With LAK, we obtain for a two-dimensional structure of Cd2AsBr in R3m (1 layer thick) (remark: doubtful) an electron affinity of 4.21 eV. Calculations on the (001) surface of Si-I (H-passivated thin film, t = 9.5 Å) with WC yield an electron affinity of 3.74 eV. With PBE+D3(BJ), we obtain for the (110) surface of chalcopyrite CuAlSe2 (d_slab = 3.9 Å) an electron affinity of 3.39 eV. Calculations on a two-dimensional structure of HfSSe in P3m1 (2 monolayers) with DFT (PBE) (remark: doubtful) yield an electron affinity of 5.16 eV. With PBE+D3(BJ), we obtain for a two-dimensional structure of Pt3Se5S in R3 (3 monolayers) (remark: doubtful) an electron affinity of 4.89 eV. With DFT (PBE), we obtain for a two-dimensional structure of MoO2Br2 an electron affinity of 5.47 eV. With PW91, we obtain for the (110) surface of chalcopyrite AgAlS2 in I-42d (4.0 Å film) an electron affinity of 3.74 eV. Calculations on a two-dimensional structure of Cr2O2BrCl with DFT (PBEsol) yield an electron affinity of 4.75 eV. Calculations on the (11-20) surface of BaTaSbO6 in P312 (d_slab = 5.4 Å) with DFT (PBE) yield an electron affinity of 3.75 eV. With WC, we obtain for a two-dimensional structure of SnSb2Te4 an electron affinity of 4.38 eV. Calculations on a two-dimensional structure of SnPtSe4 in C2/m (2 monolayers) with rSCAN yield an electron affinity of 4.97 eV. Calculations on a two-dimensional structure of PbO in Pmn21 (1 layer thick) with vdW-DF2 yield an electron affinity of 2.39 eV. With r2SCAN+D3(BJ), we obtain for the (11-20) surface of LiCuS in P63/mmc (d_slab = 3.9 Å) an electron affinity of 1.50 eV. Calculations on the (11-20) surface of GaScN2 in R3m (d_slab = 5.0 Å) with DFT (PBE) yield an electron affinity of 3.06 eV. In experiments on MoS2 (P63/mmc), the electron affinity is 4 eV. Calculations on a two-dimensional structure of 3R-MoS2 in R3m (4 monolayers) with DFT-LDA (remark: doubtful) yield an electron affinity of 4.48 eV. Calculations on a two-dimensional structure of MoSSe in P-3m1 (1 layer thick) with PBE+D3(BJ) (remark: doubtful) yield an electron affinity of 3.58 eV.